Al2O3 (R3m) (+2.4% uniaxial strain along [0001]) was studied in GW (G0W0@PBEsol), where its calculated smallest direct gap equals 6.600 eV. Experiment gives unstrained Al2O3 (α, R-3c) a band gap of 8.8 eV (direct).

Within GFN1-xTB (tight binding), Ge$_5$Si$_3$ (P3m1) (2 GPa) (remark: doubtful: the gap is so narrow that the bands may be crossed or inverted) is found to have a calculated smallest direct gap of 0.474 eV.

Within DFT (r2SCAN), B$_2$LuS$_6$Sc (R$\bar{3}$) is found to have a calculated smallest direct gap of 2.379 eV.

Al$_2$AsP (R3m) (-1.5% strain applied along the [0001] axis) was studied in r2SCAN+D4, where its calculated smallest direct gap equals 2.560 eV.

Pb2MgSeTe2 (P-3m1) (on the lattice of Pb2CdSeTe2) was studied in DFT (LDA), where its calculated smallest direct gap equals 0.650 eV.

Within HSE06@PBE, calcite-type InBO3 (R-3c) (-1.5% biaxial strain in the (10-10) plane) is found to have a calculated smallest direct gap of 5.258 eV.

Within PBE0@PBE, SnSSe (C2/m) is found to have a calculated smallest direct gap of 2.347 eV.

Within HSE06@PBE, a 2D slab of GeSe is found to have a calculated smallest direct gap of 1.260 eV.